Calculations on splitting of Hf(NH$_{3}$)Cl* into HfCl* + NH$_{3}$* on the mixed hafnium/nitrogen-terminated HfN(100) surface with harmonic transition-state theory on r²SCAN+rVV10//rev-vdW-DF2 (remark: the same calculation in rev-vdW-DF2 missed its lab check on barriers; the saddle is mainly another motion than the bond's breaking) yield a decadic logarithm of the forward rate coefficient in s⁻¹ at 200 °C of 4.8, a decadic logarithm of the forward rate coefficient in s⁻¹ at 300 °C of 6.1, a decadic logarithm of the forward rate coefficient in s⁻¹ at 400 °C of 7.1 and a base-10 logarithm of the per-site reverse rate constant in s⁻¹ at 300 °C and unit coverages of 7.4. Calculations on the reaction Ti(CH3NCH2)(N(CH3)2)3* → Ti(N(CH3)2)3* + CH3NCH2* on Si/Ti-terminated C54-TiSi2(131) (axes a < b < c) with harmonic transition-state theory on r²SCAN+rVV10//rev-vdW-DF2 (remark: the same calculation in rev-vdW-DF2 missed its lab check on barriers) yield a decadic logarithm of the forward rate coefficient in s⁻¹ at 200 °C of 9.5, a decadic logarithm of the forward rate coefficient in s⁻¹ at 300 °C of 10.1, a decadic logarithm of the forward rate coefficient in s⁻¹ at 400 °C of 10.5 and a base-10 logarithm of the per-site reverse rate constant in s⁻¹ at 300 °C and unit coverages of -2.7. With harmonic transition-state theory on r²SCAN+rVV10//rev-vdW-DF2, we obtain for the reaction HCOOH* → HCOO* + H* on Rh(100) (remark: the same calculation in rev-vdW-DF2 missed its lab check on barriers) a decadic logarithm of the forward rate coefficient in s⁻¹ at 200 °C of 10.4, a decadic logarithm of the forward rate coefficient in s⁻¹ at 300 °C of 10.9, a decadic logarithm of the forward rate coefficient in s⁻¹ at 400 °C of 11.2, a base-10 logarithm of the per-site reverse rate constant in s⁻¹ at 300 °C and unit coverages of 3.2 and a log10 of the probability of reaction per surface impingement from the gas at 300 °C of 0.0. With harmonic transition-state theory on RPBE//rev-vdW-DF2, we obtain for CH$_{2}$CHCHCH* dissociation to CH$_{2}$CHCCH* + H* at the (100) surface of iridium a decadic logarithm of the forward rate coefficient in s⁻¹ at 200 °C of 9.9, a decadic logarithm of the forward rate coefficient in s⁻¹ at 300 °C of 10.4, a decadic logarithm of the forward rate coefficient in s⁻¹ at 400 °C of 10.8 and a base-10 logarithm of the per-site reverse rate constant in s⁻¹ at 300 °C and unit coverages of 6.7. With harmonic transition-state theory on rev-vdW-DF2, we obtain for the reaction PtF2* + H* → PtF* + HF* on Pt(111) (remark: this method missed its lab check on barriers; the path may rise further; only an estimate, as no saddle converged) a log10 of the site-normalized forward rate constant in s⁻¹ at unit coverages, 200 °C of 11.0, a log10 of the site-normalized forward rate constant in s⁻¹ at unit coverages, 300 °C of 11.4, a log10 of the site-normalized forward rate constant in s⁻¹ at unit coverages, 400 °C of 11.7 and a base-10 logarithm of the per-site reverse rate constant in s⁻¹ at 300 °C and unit coverages of 4.7. With harmonic transition-state theory on RPBE//rev-vdW-DF2, we obtain for SiH$_{3}$Cl* → SiH$_{3}$* + Cl* on Br-precovered, Si-terminated Mo$_{3}$Si(110) (7.4 Br/nm²) (supercell area of 1.35 nm²) (remark: the layer rearranges into a higher form than its reference, and a lower one may exist; the reactant is unbound in this method, so this means little) a decadic logarithm of the forward rate coefficient in s⁻¹ at 200 °C of -13.7, a decadic logarithm of the forward rate coefficient in s⁻¹ at 300 °C of -9.5 and a decadic logarithm of the forward rate coefficient in s⁻¹ at 400 °C of -6.6. Calculations on the reaction N(CH3)2* → CH3NCH2* + H* on Al-terminated NiAl(100) with harmonic transition-state theory on r²SCAN+rVV10//rev-vdW-DF2 (remark: the same calculation in rev-vdW-DF2 missed its lab check on barriers; the barrier may be too low, as DFT didn't follow the whole path) yield a decadic logarithm of the forward rate coefficient in s⁻¹ at 200 °C of 5.0, a decadic logarithm of the forward rate coefficient in s⁻¹ at 300 °C of 6.5, a decadic logarithm of the forward rate coefficient in s⁻¹ at 400 °C of 7.5 and a base-10 logarithm of the per-site reverse rate constant in s⁻¹ at 300 °C and unit coverages of 0.8. Calculations on the Si$_{2}$Cl$_{6}$* → SiCl$_{2}$SiCl$_{3}$* + Cl* step on a CoSi(100) slab with Co/Si termination and 1.3 iPr-amd per nm² already adsorbed (1.56 nm² cell, iPr-amd: N,N'-diisopropylacetamidinate) with harmonic transition-state theory on optB88-vdW//rev-vdW-DF2 (remark: the same calculation in rev-vdW-DF2 missed its lab check on clean surfaces' barriers; may be too fast, as any rise to the separated fragments isn't counted) yield a decadic logarithm of the forward rate coefficient in s⁻¹ at 200 °C of 12.3, a decadic logarithm of the forward rate coefficient in s⁻¹ at 300 °C of 12.3, a decadic logarithm of the forward rate coefficient in s⁻¹ at 400 °C of 12.4 and a log10 of the reactive sticking coefficient at 300 °C, neglecting site blocking by the layer of 0.0. Calculations on the reaction Zr(CH3)2Cp2* → Zr(CH2)(CH3)Cp2* + H* on Al-terminated D023-ZrAl3(110) with harmonic transition-state theory on rev-vdW-DF2 (remark: this method missed its lab check on barriers; the barrier may be too low, as DFT didn't follow the whole path) yield a decadic logarithm of the forward rate coefficient in s⁻¹ at 200 °C of 4.4, a decadic logarithm of the forward rate coefficient in s⁻¹ at 300 °C of 5.9, a decadic logarithm of the forward rate coefficient in s⁻¹ at 400 °C of 7.0, a base-10 logarithm of the per-site reverse rate constant in s⁻¹ at 300 °C and unit coverages of -0.8 and a log10 of the probability of reaction per surface impingement from the gas at 300 °C of -6.2. Calculations on the reaction AlH(CH3)2* → Al(CH3)2* + H* on Al-terminated θ-CuAl2(001) precovered with 2.2 Me-amd per nm² (1.83 nm² cell, Me-amd: N,N'-dimethylacetamidinate) with harmonic transition-state theory on rev-vdW-DF2 (remark: this method missed its lab check on clean surfaces' barriers; the layer has a lower arrangement that the search missed) yield a decadic logarithm of the forward rate coefficient in s⁻¹ at 200 °C of 7.1, a decadic logarithm of the forward rate coefficient in s⁻¹ at 300 °C of 8.1, a decadic logarithm of the forward rate coefficient in s⁻¹ at 400 °C of 8.8, a base-10 logarithm of the per-site reverse rate constant in s⁻¹ at 300 °C and unit coverages of 11.3 and a log10 of the reactive sticking coefficient at 300 °C, neglecting site blocking by the layer of 0.0. With harmonic transition-state theory on r²SCAN+rVV10//rev-vdW-DF2, we obtain for the bond-breaking step HCHO* → CH$_{2}$* + oxygen adatom on molybdenum (110) with a preadsorbed PF$_{3}$ density of 3.6 nm⁻² (supercell area of 1.12 nm²) (remark: the same calculation in rev-vdW-DF2 missed its lab check on clean surfaces' barriers) a decadic logarithm of the forward rate coefficient in s⁻¹ at 200 °C of 7.9, a decadic logarithm of the forward rate coefficient in s⁻¹ at 300 °C of 8.9, a decadic logarithm of the forward rate coefficient in s⁻¹ at 400 °C of 9.6 and a base-10 logarithm of the per-site reverse rate constant in s⁻¹ at 300 °C and unit coverages of -6.0. With harmonic transition-state theory on optB88-vdW//rev-vdW-DF2, we obtain for the reaction TiF4* → TiF3* + F* on Al-terminated γ-TiAl(110) precovered with 8.8 H per nm² (supercell area of 1.37 nm²) (remark: the same calculation in rev-vdW-DF2 missed its lab check on clean surfaces' barriers; may be too fast, as any rise to the separated fragments isn't counted) a decadic logarithm of the forward rate coefficient in s⁻¹ at 200 °C of 0.9, a decadic logarithm of the forward rate coefficient in s⁻¹ at 300 °C of 3.1, a decadic logarithm of the forward rate coefficient in s⁻¹ at 400 °C of 4.7 and a log10 of the reactive sticking coefficient at 300 °C, neglecting site blocking by the layer of 0.0. With harmonic transition-state theory on rev-vdW-DF2, we obtain for the dissociation of Co(CH$_{2}$CHCH$_{2}$)(CO)$_{3}$* into Co(CH$_{2}$CHCH$_{2}$)(CO)$_{2}$* and CO* on the Si-terminated CoSi$_{2}$(111) slab precovered by N(CH$_{3}$)$_{2}$ at 2.7 per nm² (supercell area of 1.49 nm²) (remark: this method missed its lab check on clean surfaces' barriers; the path may rise further; only an estimate, as no saddle converged; may be too fast, as any rise to the separated fragments isn't counted) a decadic logarithm of the forward rate coefficient in s⁻¹ at 200 °C of 7.4, a decadic logarithm of the forward rate coefficient in s⁻¹ at 300 °C of 8.0 and a decadic logarithm of the forward rate coefficient in s⁻¹ at 400 °C of 8.5. Calculations on the reaction NH* → H* + N* on Al/Co-terminated CoAl(110) precovered with 14.3 Al per nm² (0.91 nm² cell) with harmonic transition-state theory on optB88-vdW//rev-vdW-DF2 (remark: the same calculation in rev-vdW-DF2 missed its lab check on clean surfaces' barriers) yield a decadic logarithm of the forward rate coefficient in s⁻¹ at 200 °C of -3.4, a decadic logarithm of the forward rate coefficient in s⁻¹ at 300 °C of -0.5 and a decadic logarithm of the forward rate coefficient in s⁻¹ at 400 °C of 1.6. With harmonic transition-state theory on optB88-vdW//rev-vdW-DF2, we obtain for the reaction Ta(Cp)* → Ta(cyclo[CCHCHCHCH])* + H* on Si-terminated TaSi2(10-12) precovered with 11.8 Si per nm² (supercell area of 1.53 nm²) (remark: the same calculation in rev-vdW-DF2 missed its lab check on clean surfaces' barriers) a decadic logarithm of the forward rate coefficient in s⁻¹ at 200 °C of -8.0, a decadic logarithm of the forward rate coefficient in s⁻¹ at 300 °C of -4.3, a decadic logarithm of the forward rate coefficient in s⁻¹ at 400 °C of -1.7 and a base-10 logarithm of the per-site reverse rate constant in s⁻¹ at 300 °C and unit coverages of -2.6. With harmonic transition-state theory on RPBE//rev-vdW-DF2, we obtain for the step RuCl4* → RuCl3* + Cl* on I-precovered CsCl-type RuSi(110) (Ru/Si termination, 4.1 I nm⁻²) (in-plane cell area 0.97 nm²) (remark: the layer rearranges into a higher form than its reference, and a lower one may exist; an adsorbed state may be short-lived; the saddle has no imaginary mode on a rigid slab; may be too fast, as any rise to the separated fragments isn't counted) a decadic logarithm of the forward rate coefficient in s⁻¹ at 200 °C of 5.6, a decadic logarithm of the forward rate coefficient in s⁻¹ at 300 °C of 6.8 and a decadic logarithm of the forward rate coefficient in s⁻¹ at 400 °C of 7.7.